Relaxed structures from a DFT study of Ga substituting for Ag at the Σ9 (221)[1-10] symmetric tilt grain boundary in fcc Ag; one Ga atom per 0.51 nm² of boundary, pulled along its normal at 0 K with the lateral lattice held, 80-site bicrystal 5.8 Å across at its narrowest with boundaries 14 Å apart

They can include metastable forms, forms that only their symmetry keeps from distorting, and reference structures, such as a clean host or a free molecule. Many lattices were held, and may come from another functional. Learned potentials proposed many of the starting structures, and made any amorphous part.

A periodic cell (78 Ag and 2 Ga atoms), relaxed in r2SCAN with the lattice held, which leaves a tensile stress of 0.9 GPa along z:
80
Lattice="5.8066 0 0 2.9033 8.7099 0 0 0 27.9829" pbc="T T T"
Ga 1.452 1.046 0.645
Ag 4.348 0.987 0.621
Ag 2.887 3.323 1.168
Ag 5.819 3.322 1.172
Ag 4.348 5.783 1.812
Ag 7.256 5.816 1.805
Ag 2.922 8.183 2.485
Ag 5.786 8.18 2.49
Ag 1.455 1.901 3.256
Ag 4.356 1.907 3.289
Ag 2.902 4.353 3.898
Ag 5.809 4.355 3.895
Ag 4.352 6.769 4.574
Ag 7.262 6.782 4.562
Ag 2.901 0.458 5.303
Ag 5.811 0.46 5.304
Ag 1.453 2.902 5.957
Ag 4.357 2.905 5.97
Ag 2.903 5.334 6.641
Ag 5.809 5.338 6.636
Ag 4.354 7.727 7.358
Ag 7.261 7.731 7.353
Ag 2.903 1.45 8.024
Ag 5.807 1.453 8.037
Ag 1.449 3.894 8.69
Ag 4.358 3.897 8.691
Ag 2.901 6.283 9.432
Ag 5.81 6.296 9.42
Ag 1.45 0 10.099
Ag 4.357 0.003 10.096
Ag 2.902 2.447 10.706
Ag 5.803 2.454 10.739
Ag 4.373 4.885 11.504
Ag 7.238 4.882 11.509
Ag 2.903 7.25 12.188
Ag 5.811 7.283 12.181
Ag 1.436 1.032 12.824
Ag 4.368 1.032 12.827
Ga 5.801 3.309 13.349
Ag 2.906 3.368 13.373
Ag 4.37 7.672 14.607
Ag 7.262 7.672 14.606
Ag 5.816 5.272 15.099
Ag 2.911 5.343 15.238
Ag 1.447 2.828 15.743
Ag 4.37 2.831 15.744
Ag 2.909 0.497 16.524
Ag 5.809 0.471 16.539
Ag 4.372 6.756 17.272
Ag 7.247 6.754 17.269
Ag 2.905 4.303 17.887
Ag 5.809 4.316 17.868
Ag 1.451 1.917 18.565
Ag 4.358 1.92 18.564
Ag 2.903 8.223 19.306
Ag 5.807 8.229 19.303
Ag 4.353 5.787 19.956
Ag 7.254 5.789 19.955
Ag 2.898 3.369 20.634
Ag 5.801 3.372 20.629
Ag 1.446 0.981 21.349
Ag 4.348 0.984 21.344
Ag 2.895 7.274 22.023
Ag 5.796 7.276 22.022
Ag 4.343 4.835 22.675
Ag 7.247 4.84 22.671
Ag 2.889 2.433 23.414
Ag 5.797 2.436 23.412
Ag 1.439 0.037 24.11
Ag 4.343 0.05 24.09
Ag 2.905 6.309 24.709
Ag 5.78 6.307 24.706
Ag 1.441 3.882 25.439
Ag 4.341 3.856 25.454
Ag 2.881 1.522 26.233
Ag 5.805 1.525 26.233
Ag 7.244 7.72 26.74
Ag 4.339 7.791 26.88
Ag 2.895 5.391 27.371
Ag 5.786 5.391 27.37

A periodic cell (78 Ag and 2 Ga atoms), relaxed in r2SCAN with the lattice held, which leaves a tensile stress of 3.8 GPa along z:
80
Lattice="5.8066 0 0 2.9033 8.7099 0 0 0 28.8223" pbc="T T T"
Ag 4.344 0.907 0.633
Ga 1.444 0.959 0.67
Ag 2.884 3.266 1.261
Ag 5.814 3.266 1.262
Ag 4.348 5.729 1.859
Ag 7.254 5.758 1.856
Ag 2.917 8.14 2.598
Ag 5.788 8.138 2.599
Ag 1.453 1.854 3.381
Ag 4.355 1.853 3.394
Ag 2.904 4.32 4.028
Ag 5.808 4.322 4.025
Ag 4.354 6.74 4.716
Ag 7.261 6.751 4.704
Ag 2.904 0.434 5.486
Ag 5.81 0.435 5.487
Ag 1.455 2.886 6.134
Ag 4.359 2.884 6.142
Ag 2.907 5.328 6.83
Ag 5.811 5.333 6.829
Ag 4.359 7.72 7.582
Ag 7.263 7.724 7.581
Ag 2.907 1.458 8.269
Ag 5.811 1.456 8.277
Ag 1.455 3.908 8.924
Ag 4.362 3.908 8.924
Ag 2.908 6.302 9.708
Ag 5.814 6.312 9.696
Ag 1.457 0.021 10.387
Ag 4.36 0.022 10.384
Ag 2.909 2.491 11.018
Ag 5.811 2.49 11.03
Ag 4.379 4.916 11.812
Ag 7.249 4.913 11.813
Ag 2.91 7.296 12.557
Ag 5.815 7.324 12.554
Ag 1.45 1.079 13.15
Ag 4.38 1.079 13.15
Ga 5.819 3.386 13.742
Ag 2.919 3.439 13.78
Ag 4.366 7.753 15.048
Ag 7.259 7.753 15.046
Ag 5.811 5.321 15.608
Ag 2.905 5.391 15.743
Ag 1.451 2.875 16.215
Ag 4.365 2.879 16.224
Ag 2.907 0.532 17.062
Ag 5.808 0.513 17.072
Ag 4.37 6.802 17.795
Ag 7.246 6.802 17.793
Ag 2.904 4.336 18.438
Ag 5.808 4.344 18.417
Ag 1.451 1.94 19.134
Ag 4.357 1.941 19.136
Ag 2.902 8.238 19.907
Ag 5.806 8.241 19.905
Ag 4.353 5.801 20.548
Ag 7.253 5.803 20.548
Ag 2.897 3.373 21.246
Ag 5.799 3.374 21.243
Ag 1.444 0.977 21.991
Ag 4.347 0.979 21.988
Ag 2.894 7.258 22.687
Ag 5.794 7.26 22.687
Ag 4.342 4.819 23.33
Ag 7.246 4.823 23.328
Ag 2.889 2.409 24.099
Ag 5.795 2.41 24.099
Ag 1.438 0.006 24.818
Ag 4.341 0.014 24.797
Ag 2.904 6.257 25.441
Ag 5.78 6.257 25.44
Ag 1.44 3.836 26.162
Ag 4.341 3.817 26.172
Ag 2.886 1.47 27.014
Ag 5.8 1.473 27.017
Ag 7.247 7.666 27.491
Ag 4.341 7.736 27.627
Ag 2.895 5.304 28.189
Ag 5.788 5.304 28.188

A periodic cell (78 Ag and 2 Ga atoms), relaxed in r2SCAN with the lattice held, which leaves a tensile stress of 6.0 GPa along z:
80
Lattice="5.8066 0 0 2.9033 8.7099 0 0 0 29.6618" pbc="T T T"
Ag 4.353 0.832 0.633
Ga 1.447 0.882 0.678
Ag 2.888 3.203 1.359
Ag 5.815 3.205 1.36
Ag 4.352 5.678 1.907
Ag 7.255 5.699 1.907
Ag 2.914 8.102 2.697
Ag 5.791 8.103 2.693
Ag 1.451 1.812 3.527
Ag 4.355 1.806 3.512
Ag 2.903 4.294 4.157
Ag 5.803 4.297 4.152
Ag 7.255 6.732 4.842
Ag 4.352 6.725 4.854
Ag 2.901 0.415 5.675
Ag 5.803 0.413 5.676
Ag 1.45 2.879 6.317
Ag 4.354 2.875 6.32
Ag 2.903 5.331 7.009
Ag 5.806 5.335 7.013
Ag 4.353 7.719 7.816
Ag 7.257 7.723 7.819
Ag 2.902 1.469 8.51
Ag 5.806 1.464 8.512
Ag 1.453 3.931 9.152
Ag 4.355 3.929 9.154
Ag 2.904 6.323 9.986
Ag 5.807 6.33 9.974
Ag 1.452 0.049 10.678
Ag 4.353 0.051 10.674
Ag 2.902 2.542 11.317
Ag 5.806 2.535 11.303
Ag 4.369 4.955 12.135
Ag 7.246 4.956 12.132
Ag 2.905 7.358 12.924
Ag 5.808 7.38 12.923
Ag 1.442 1.145 13.47
Ag 4.369 1.147 13.469
Ag 2.906 3.519 14.197
Ga 5.812 3.469 14.152
Ag 4.365 7.852 15.481
Ag 7.261 7.851 15.479
Ag 5.814 5.398 16.112
Ag 2.908 5.461 16.245
Ag 1.455 2.95 16.706
Ag 4.361 2.952 16.707
Ag 2.91 0.589 17.585
Ag 5.812 0.575 17.592
Ag 4.373 6.864 18.323
Ag 7.252 6.864 18.323
Ag 2.909 4.385 18.989
Ag 5.813 4.388 18.965
Ag 1.457 1.973 19.705
Ag 4.362 1.974 19.707
Ag 2.909 8.265 20.5
Ag 5.814 8.266 20.501
Ag 4.361 5.821 21.145
Ag 7.261 5.822 21.147
Ag 2.905 3.381 21.858
Ag 5.809 3.382 21.856
Ag 1.453 0.976 22.636
Ag 4.356 0.977 22.633
Ag 2.904 7.245 23.343
Ag 5.803 7.246 23.346
Ag 4.351 4.801 23.99
Ag 7.256 4.803 23.991
Ag 2.899 2.384 24.785
Ag 5.804 2.385 24.786
Ag 4.351 8.679 25.526
Ag 7.255 8.682 25.502
Ag 2.911 6.203 26.168
Ag 5.79 6.203 26.168
Ag 1.448 3.781 26.9
Ag 4.35 3.768 26.906
Ag 2.899 1.405 27.785
Ag 5.805 1.406 27.784
Ag 7.255 7.603 28.245
Ag 4.349 7.667 28.379
Ag 2.902 5.214 29.013
Ag 5.797 5.212 29.012

A periodic cell (78 Ag and 2 Ga atoms), relaxed in r2SCAN with the lattice held, which leaves a tensile stress of 7.4 GPa along z:
80
Lattice="5.8066 0 0 2.9033 8.7099 0 0 0 30.5013" pbc="T T T"
Ag 4.35 0.767 0.534
Ga 1.437 0.827 0.565
Ag 2.885 3.068 1.509
Ag 5.811 3.072 1.509
Ag 4.352 5.579 1.956
Ag 7.252 5.592 1.954
Ag 2.911 8.069 2.644
Ag 5.787 8.072 2.636
Ag 4.353 1.679 3.705
Ag 1.449 1.694 3.761
Ag 2.903 4.23 4.272
Ag 5.802 4.233 4.267
Ag 7.254 6.74 4.84
Ag 4.352 6.735 4.851
Ag 2.904 0.329 5.962
Ag 5.801 0.326 5.962
Ag 1.452 2.862 6.504
Ag 4.354 2.855 6.493
Ag 2.905 5.384 7.068
Ag 5.807 5.388 7.074
Ag 4.356 7.675 8.176
Ag 7.258 7.679 8.181
Ag 5.807 1.491 8.746
Ag 2.905 1.498 8.758
Ag 1.458 4.027 9.288
Ag 4.356 4.024 9.288
Ag 2.909 6.324 10.409
Ag 5.811 6.328 10.397
Ag 1.458 0.12 10.983
Ag 4.357 0.122 10.978
Ag 2.906 2.673 11.545
Ag 5.811 2.658 11.489
Ag 4.377 4.992 12.612
Ag 7.253 4.994 12.604
Ag 2.911 7.47 13.295
Ag 5.812 7.484 13.293
Ag 1.45 1.28 13.742
Ag 4.376 1.283 13.741
Ga 5.823 3.528 14.677
Ag 2.912 3.586 14.712
Ag 4.36 7.996 15.885
Ag 7.258 7.994 15.884
Ag 5.807 5.539 16.654
Ag 2.903 5.596 16.762
Ag 1.452 3.077 17.256
Ag 4.359 3.078 17.261
Ag 2.906 0.664 18.078
Ag 5.809 0.651 18.087
Ag 4.368 6.956 18.88
Ag 7.251 6.956 18.881
Ag 5.811 4.462 19.54
Ag 2.906 4.46 19.553
Ag 1.456 2.011 20.256
Ag 4.36 2.011 20.258
Ag 2.907 8.309 21.109
Ag 5.812 8.308 21.11
Ag 4.36 5.844 21.755
Ag 7.262 5.845 21.758
Ag 2.906 3.378 22.455
Ag 5.81 3.378 22.453
Ag 1.454 0.975 23.294
Ag 4.357 0.974 23.292
Ag 2.905 7.217 23.989
Ag 5.807 7.217 23.992
Ag 4.355 4.753 24.638
Ag 7.26 4.753 24.638
Ag 2.903 2.34 25.489
Ag 5.807 2.341 25.492
Ag 4.355 8.599 26.207
Ag 7.26 8.601 26.194
Ag 2.915 6.105 26.866
Ag 5.799 6.105 26.868
Ag 1.453 3.7 27.662
Ag 4.357 3.688 27.67
Ag 2.903 1.273 28.488
Ag 5.809 1.274 28.488
Ag 7.262 7.465 28.986
Ag 4.357 7.522 29.094
Ag 2.907 5.067 29.865
Ag 5.804 5.065 29.865

A periodic cell (78 Ag and 2 Ga atoms), relaxed in r2SCAN with the lattice held, which leaves a tensile stress of 7.3 GPa along z:
80
Lattice="5.8066 0 0 2.9033 8.7099 0 0 0 31.3408" pbc="T T T"
Ag 4.36 0.627 0.319
Ga 1.447 0.697 0.34
Ag 2.901 2.751 1.758
Ag 5.816 2.759 1.751
Ag 4.362 5.384 2.119
Ag 7.262 5.372 2.118
Ag 2.918 8.04 2.46
Ag 5.792 8.045 2.453
Ag 4.366 1.405 4.042
Ag 1.461 1.429 4.098
Ag 2.91 4.093 4.412
Ag 5.81 4.095 4.409
Ag 4.356 6.794 4.729
Ag 7.257 6.8 4.721
Ag 2.913 0.12 6.372
Ag 5.812 0.118 6.366
Ag 1.457 2.821 6.695
Ag 4.36 2.807 6.677
Ag 2.904 5.516 7.006
Ag 5.807 5.52 7.011
Ag 4.363 7.541 8.651
Ag 7.266 7.546 8.657
Ag 2.905 1.545 8.985
Ag 5.808 1.529 8.968
Ag 1.454 4.233 9.296
Ag 4.352 4.231 9.291
Ag 2.912 6.263 10.941
Ag 5.813 6.268 10.934
Ag 1.456 0.257 11.253
Ag 4.356 0.259 11.251
Ag 2.901 2.947 11.62
Ag 5.806 2.923 11.565
Ag 4.378 5.017 13.209
Ag 7.252 5.021 13.204
Ag 2.908 7.69 13.545
Ag 5.808 7.677 13.544
Ag 1.451 1.594 13.911
Ag 4.366 1.602 13.904
Ag 2.909 3.725 15.344
Ga 5.821 3.656 15.323
Ag 4.358 8.15 16.061
Ag 7.258 8.146 16.061
Ag 2.906 5.934 17.436
Ag 5.808 5.92 17.411
Ag 1.445 3.316 17.804
Ag 4.372 3.318 17.802
Ag 2.906 0.715 18.274
Ag 5.811 0.689 18.289
Ag 4.36 7.235 19.687
Ag 7.257 7.235 19.687
Ag 2.908 4.596 20.097
Ag 5.812 4.606 20.104
Ag 1.46 1.979 20.507
Ag 4.364 1.98 20.507
Ag 2.908 8.528 21.973
Ag 5.812 8.522 21.972
Ag 4.361 5.896 22.361
Ag 7.265 5.898 22.362
Ag 2.913 3.257 22.771
Ag 5.815 3.251 22.77
Ag 1.456 1.101 24.234
Ag 4.358 1.096 24.233
Ag 2.909 7.165 24.642
Ag 5.813 7.166 24.643
Ag 4.361 4.54 25.032
Ag 7.265 4.533 25.031
Ag 2.906 2.371 26.498
Ag 5.809 2.373 26.498
Ag 4.36 8.456 26.9
Ag 7.264 8.465 26.907
Ag 2.914 5.828 27.317
Ag 5.811 5.827 27.317
Ag 4.362 3.638 28.73
Ag 1.457 3.663 28.716
Ag 2.895 1.034 29.202
Ag 5.823 1.037 29.201
Ag 4.363 7.144 29.595
Ag 7.265 7.128 29.568
Ag 2.912 4.915 30.943
Ag 5.812 4.912 30.943

A periodic cell (78 Ag and 2 Ga atoms), relaxed in r2SCAN with the lattice held, which leaves a tensile stress of 7.8 GPa along z:
80
Lattice="5.8066 0 0 2.9033 8.7099 0 0 0 32.1803" pbc="T T T"
Ag 4.355 0.739 0.328
Ga 1.438 0.824 0.303
Ag 2.904 2.699 1.973
Ag 5.817 2.703 1.967
Ag 4.364 5.389 2.262
Ag 7.265 5.351 2.263
Ag 2.916 8.141 2.522
Ag 5.8 8.144 2.52
Ag 1.47 1.385 4.332
Ag 4.374 1.37 4.288
Ag 2.919 4.103 4.587
Ag 5.818 4.103 4.583
Ag 4.363 6.868 4.812
Ag 7.263 6.863 4.809
Ag 2.926 0.074 6.625
Ag 5.825 0.069 6.622
Ag 1.467 2.836 6.896
Ag 4.37 2.823 6.88
Ag 2.911 5.584 7.136
Ag 5.813 5.583 7.141
Ag 4.377 7.498 8.94
Ag 7.279 7.497 8.945
Ag 5.819 1.537 9.185
Ag 2.915 1.55 9.2
Ag 1.46 4.301 9.458
Ag 4.359 4.296 9.455
Ag 2.925 6.217 11.269
Ag 5.825 6.212 11.266
Ag 1.464 0.269 11.496
Ag 4.363 0.269 11.492
Ag 2.906 3 11.794
Ag 5.81 2.986 11.751
Ag 4.381 4.937 13.561
Ag 7.265 4.943 13.556
Ag 2.91 7.729 13.813
Ag 5.811 7.691 13.814
Ag 1.455 1.664 14.117
Ag 4.367 1.669 14.11
Ga 5.827 3.536 15.777
Ag 2.911 3.635 15.751
Ag 7.253 8.249 16.328
Ag 4.351 8.259 16.326
Ag 2.891 6.276 18.113
Ag 5.792 6.348 18.139
Ag 1.442 3.549 18.258
Ag 4.373 3.573 18.255
Ag 2.9 0.72 18.62
Ag 5.806 0.668 18.642
Ag 4.339 7.456 20.458
Ag 7.246 7.458 20.454
Ag 2.899 4.685 20.623
Ag 5.804 4.704 20.634
Ag 1.452 1.975 20.871
Ag 4.357 1.979 20.868
Ag 5.79 8.701 22.731
Ag 8.693 8.704 22.734
Ag 4.346 5.901 22.974
Ag 7.252 5.904 22.973
Ag 2.908 3.147 23.207
Ag 5.81 3.144 23.207
Ag 1.434 1.186 25.051
Ag 4.336 1.183 25.051
Ag 2.894 7.136 25.285
Ag 5.801 7.14 25.284
Ag 1.456 4.338 25.522
Ag 4.359 4.341 25.525
Ag 2.891 2.355 27.391
Ag 5.795 2.359 27.387
Ag 4.349 8.34 27.624
Ag 7.254 8.359 27.635
Ag 2.908 5.582 27.803
Ag 5.816 5.584 27.799
Ag 4.354 3.611 29.642
Ag 1.448 3.665 29.619
Ag 2.884 0.762 30.007
Ag 5.815 0.786 30
Ag 4.367 6.696 30.114
Ag 7.268 6.766 30.138
Ag 2.911 4.802 31.932
Ag 5.813 4.793 31.933

A periodic cell (78 Ag and 2 Ga atoms), relaxed in r2SCAN with the lattice held, which leaves a tensile stress of 8.4 GPa along z:
80
Lattice="5.8066 0 0 2.9033 8.7099 0 0 0 32.6" pbc="T T T"
Ag 4.342 0.775 0.334
Ga 1.426 0.882 0.282
Ag 2.891 2.667 2.047
Ag 5.804 2.669 2.04
Ag 7.255 5.312 2.313
Ag 4.353 5.359 2.309
Ag 2.897 8.17 2.574
Ag 5.787 8.172 2.57
Ag 1.454 1.359 4.43
Ag 4.358 1.351 4.393
Ag 2.903 4.087 4.664
Ag 5.803 4.086 4.658
Ag 4.345 6.862 4.857
Ag 7.245 6.854 4.857
Ag 2.912 0.033 6.735
Ag 5.81 0.026 6.733
Ag 1.453 2.816 6.997
Ag 4.356 2.806 6.981
Ag 2.896 5.582 7.212
Ag 5.798 5.578 7.215
Ag 4.365 7.458 9.077
Ag 7.266 7.455 9.08
Ag 2.906 1.518 9.31
Ag 5.809 1.509 9.295
Ag 1.451 4.3 9.558
Ag 4.349 4.292 9.556
Ag 2.919 6.184 11.434
Ag 5.82 6.175 11.436
Ag 1.461 0.241 11.634
Ag 4.361 0.24 11.629
Ag 2.905 2.976 11.897
Ag 5.809 2.969 11.861
Ag 4.379 4.866 13.718
Ag 7.27 4.868 13.719
Ag 2.915 7.729 13.983
Ag 5.817 7.684 13.986
Ag 4.377 1.67 14.242
Ag 1.464 1.665 14.252
Ga 5.846 3.453 16.016
Ag 2.928 3.559 15.961
Ag 4.363 8.295 16.521
Ag 7.264 8.281 16.524
Ag 2.903 6.364 18.419
Ag 5.803 6.444 18.437
Ag 1.465 3.607 18.5
Ag 4.39 3.644 18.491
Ag 2.915 0.747 18.855
Ag 5.822 0.673 18.884
Ag 4.353 7.511 20.781
Ag 7.259 7.517 20.776
Ag 2.917 4.717 20.897
Ag 5.822 4.74 20.905
Ag 1.469 2.002 21.126
Ag 4.375 2.007 21.121
Ag 2.9 0.037 23.065
Ag 5.803 0.038 23.068
Ag 4.363 5.924 23.282
Ag 7.27 5.927 23.279
Ag 2.926 3.159 23.489
Ag 5.827 3.158 23.488
Ag 1.445 1.215 25.406
Ag 4.347 1.214 25.405
Ag 2.907 7.157 25.616
Ag 5.814 7.159 25.614
Ag 1.47 4.336 25.826
Ag 4.372 4.336 25.83
Ag 2.897 2.364 27.773
Ag 5.802 2.366 27.769
Ag 4.354 8.339 27.992
Ag 7.258 8.362 27.999
Ag 2.917 5.563 28.119
Ag 5.823 5.569 28.114
Ag 4.356 3.62 30.036
Ag 1.45 3.692 30.008
Ag 2.882 0.721 30.404
Ag 5.807 0.753 30.398
Ag 4.37 6.629 30.462
Ag 7.27 6.709 30.479
Ag 2.909 4.779 32.371
Ag 5.809 4.767 32.373

A periodic cell (78 Ag and 2 Ga atoms), relaxed in r2SCAN with the lattice held, which leaves a tensile stress of 8.6 GPa along z:
80
Lattice="5.8066 0 0 2.9033 8.7099 0 0 0 32.8099" pbc="T T T"
Ga 1.426 1.001 0.224
Ag 4.342 0.821 0.325
Ag 2.888 2.657 2.081
Ag 5.804 2.663 2.073
Ag 4.354 5.344 2.327
Ag 7.257 5.304 2.332
Ag 2.901 8.212 2.61
Ag 5.802 8.206 2.614
Ag 4.361 1.367 4.447
Ag 1.457 1.364 4.479
Ag 2.905 4.096 4.698
Ag 5.805 4.095 4.693
Ag 4.349 6.87 4.876
Ag 7.251 6.858 4.886
Ag 2.914 0.027 6.787
Ag 5.812 0.022 6.786
Ag 1.452 2.825 7.045
Ag 4.355 2.818 7.034
Ag 2.895 5.595 7.25
Ag 5.795 5.59 7.253
Ag 4.362 7.454 9.143
Ag 7.262 7.45 9.146
Ag 5.802 1.509 9.349
Ag 2.898 1.515 9.36
Ag 1.441 4.316 9.61
Ag 4.339 4.311 9.609
Ag 2.907 6.19 11.515
Ag 5.809 6.177 11.525
Ag 1.448 0.242 11.704
Ag 4.347 0.241 11.699
Ag 2.891 2.968 11.944
Ag 5.795 2.973 11.914
Ag 4.356 4.834 13.781
Ag 7.258 4.831 13.784
Ag 5.803 7.712 14.072
Ag 2.899 7.75 14.068
Ag 1.447 1.684 14.324
Ag 4.364 1.688 14.315
Ag 2.911 3.514 16.079
Ga 5.827 3.344 16.185
Ag 4.35 8.316 16.627
Ag 7.25 8.3 16.63
Ag 1.456 3.602 18.637
Ag 4.375 3.647 18.626
Ag 2.887 6.382 18.57
Ag 5.787 6.48 18.581
Ag 5.814 0.673 19.011
Ag 2.907 0.762 18.978
Ag 4.341 7.521 20.936
Ag 7.247 7.531 20.93
Ag 2.911 4.716 21.039
Ag 5.816 4.749 21.042
Ag 1.467 2 21.269
Ag 4.371 2.004 21.263
Ag 2.896 0.037 23.23
Ag 5.799 0.039 23.231
Ag 4.364 5.924 23.436
Ag 7.271 5.925 23.432
Ag 2.931 3.157 23.642
Ag 5.832 3.158 23.639
Ag 1.447 1.214 25.577
Ag 4.348 1.212 25.576
Ag 2.912 7.155 25.783
Ag 5.82 7.155 25.778
Ag 1.479 4.331 25.986
Ag 4.382 4.334 25.988
Ag 5.808 2.365 27.948
Ag 2.903 2.363 27.954
Ag 4.362 8.331 28.171
Ag 7.266 8.36 28.177
Ag 2.928 5.551 28.286
Ag 5.833 5.561 28.28
Ag 4.362 3.612 30.231
Ag 1.455 3.696 30.201
Ag 2.89 0.713 30.589
Ag 5.808 0.759 30.579
Ag 4.382 6.603 30.637
Ag 7.283 6.695 30.65
Ag 2.916 4.774 32.58
Ag 5.815 4.757 32.584

A periodic cell (78 Ag and 2 Ga atoms), relaxed in PBEsol with the lattice held, which leaves a tensile stress of 1.1 GPa along z:
80
Lattice="5.7317 0 0 2.8658 8.5975 0 0 0 27.6219" pbc="T T T"
Ga 1.44 1.038 0.633
Ag 4.298 0.977 0.612
Ag 2.859 3.285 1.151
Ag 5.746 3.285 1.153
Ag 4.296 5.723 1.782
Ag 7.165 5.746 1.777
Ag 2.885 8.082 2.455
Ag 5.718 8.079 2.459
Ag 1.438 1.88 3.213
Ag 4.302 1.887 3.243
Ag 2.865 4.301 3.841
Ag 5.735 4.303 3.839
Ag 4.297 6.683 4.514
Ag 7.169 6.692 4.507
Ag 2.863 0.453 5.231
Ag 5.735 0.455 5.232
Ag 1.433 2.866 5.881
Ag 4.299 2.869 5.889
Ag 5.732 5.267 6.548
Ag 2.865 5.264 6.553
Ag 4.296 7.627 7.26
Ag 7.164 7.63 7.255
Ag 2.863 1.427 7.917
Ag 5.73 1.43 7.926
Ag 1.427 3.842 8.575
Ag 4.299 3.844 8.576
Ag 2.86 6.201 9.302
Ag 5.732 6.21 9.295
Ag 4.293 8.59 9.968
Ag 7.163 8.592 9.965
Ag 2.861 2.411 10.563
Ag 5.725 2.418 10.592
Ag 4.31 4.815 11.35
Ag 7.143 4.812 11.355
Ag 2.863 7.148 12.033
Ag 5.732 7.17 12.028
Ag 1.417 1.014 12.648
Ag 4.304 1.013 12.649
Ag 2.866 3.319 13.197
Ga 5.723 3.258 13.177
Ag 4.31 7.586 14.421
Ag 7.167 7.587 14.421
Ag 5.739 5.217 14.886
Ag 2.871 5.281 15.023
Ag 1.428 2.801 15.542
Ag 4.31 2.804 15.543
Ag 2.87 0.497 16.311
Ag 5.733 0.474 16.325
Ag 4.313 6.674 17.046
Ag 7.154 6.673 17.043
Ag 2.868 4.257 17.649
Ag 5.734 4.266 17.627
Ag 1.433 1.9 18.327
Ag 4.302 1.903 18.326
Ag 5.734 8.128 19.048
Ag 2.867 8.123 19.052
Ag 4.3 5.718 19.696
Ag 7.163 5.72 19.694
Ag 2.864 3.333 20.363
Ag 5.73 3.336 20.359
Ag 1.431 0.973 21.07
Ag 4.296 0.976 21.066
Ag 2.863 7.186 21.734
Ag 5.726 7.189 21.733
Ag 4.292 4.778 22.381
Ag 7.159 4.784 22.376
Ag 2.858 2.406 23.103
Ag 5.728 2.409 23.102
Ag 1.426 0.044 23.801
Ag 4.292 0.053 23.78
Ag 2.872 6.232 24.385
Ag 5.713 6.231 24.382
Ag 1.428 3.834 25.104
Ag 4.291 3.811 25.118
Ag 2.851 1.505 25.89
Ag 5.733 1.509 25.89
Ag 7.155 7.622 26.4
Ag 4.287 7.687 26.536
Ag 2.86 5.319 27.01
Ag 5.717 5.319 27.009

A periodic cell (78 Ag and 2 Ga atoms), relaxed in PBEsol with the lattice held, which leaves a tensile stress of 4.6 GPa along z:
80
Lattice="5.7317 0 0 2.8658 8.5975 0 0 0 28.4506" pbc="T T T"
Ag 4.281 0.905 0.625
Ga 1.423 0.96 0.655
Ag 2.844 3.241 1.248
Ag 5.73 3.238 1.245
Ag 4.289 5.683 1.831
Ag 7.157 5.701 1.83
Ag 5.711 8.049 2.576
Ag 2.871 8.051 2.572
Ag 1.426 1.844 3.337
Ag 4.292 1.844 3.348
Ag 2.858 4.28 3.972
Ag 5.726 4.281 3.968
Ag 4.289 6.665 4.657
Ag 7.159 6.673 4.652
Ag 2.857 0.443 5.413
Ag 5.726 0.442 5.413
Ag 1.427 2.86 6.057
Ag 4.293 2.859 6.061
Ag 2.86 5.267 6.744
Ag 5.726 5.27 6.741
Ag 4.293 7.631 7.482
Ag 7.158 7.634 7.479
Ag 2.86 1.443 8.162
Ag 5.725 1.442 8.165
Ag 1.425 3.861 8.809
Ag 4.295 3.861 8.809
Ag 2.858 6.228 9.571
Ag 5.728 6.235 9.566
Ag 1.425 0.021 10.254
Ag 4.293 0.023 10.252
Ag 2.858 2.46 10.873
Ag 5.723 2.461 10.884
Ag 4.305 4.852 11.649
Ag 7.145 4.851 11.65
Ag 2.861 7.2 12.397
Ag 5.728 7.218 12.396
Ag 1.418 1.066 12.972
Ag 4.304 1.066 12.972
Ga 5.726 3.344 13.569
Ag 2.864 3.399 13.598
Ag 4.305 7.668 14.858
Ag 7.164 7.669 14.857
Ag 5.735 5.269 15.402
Ag 2.866 5.331 15.528
Ag 1.429 2.85 16.015
Ag 4.302 2.853 16.018
Ag 2.867 0.532 16.847
Ag 5.731 0.516 16.857
Ag 4.311 6.721 17.566
Ag 7.153 6.722 17.565
Ag 2.866 4.29 18.197
Ag 5.732 4.294 18.175
Ag 1.432 1.924 18.892
Ag 4.3 1.925 18.893
Ag 2.866 8.138 19.647
Ag 5.733 8.143 19.645
Ag 4.299 5.733 20.282
Ag 7.161 5.735 20.282
Ag 2.862 3.339 20.971
Ag 5.728 3.341 20.969
Ag 1.429 0.973 21.705
Ag 4.295 0.976 21.703
Ag 2.861 7.175 22.39
Ag 5.723 7.178 22.39
Ag 4.29 4.768 23.028
Ag 7.157 4.772 23.026
Ag 2.856 2.389 23.782
Ag 5.724 2.39 23.783
Ag 1.423 0.019 24.496
Ag 4.29 0.023 24.475
Ag 2.87 6.187 25.108
Ag 5.711 6.188 25.106
Ag 1.425 3.797 25.819
Ag 4.289 3.781 25.829
Ag 2.853 1.458 26.653
Ag 5.726 1.463 26.663
Ag 7.157 7.578 27.14
Ag 4.288 7.64 27.265
Ag 2.859 5.241 27.82
Ag 5.717 5.243 27.817
